Simulation summary

Q: What does r2SCAN+rVV10 give for Bi13Sb2 (C2/m, no. 12)?
A: The crystal density is 9.56 g/cm³, the E_compound − E_competing phases is 51 meV atom⁻¹, the cohesive energy per atom is 2.53 eV atom⁻¹ and the electronic density of states at the Fermi level N(EF) is 0.49 per eV per atom.

Q: What does DFT-PBEsol give for ZnIr5NiLi3 (Cm, no. 8)?
A: The ΔHf is -0.11 eV atom⁻¹.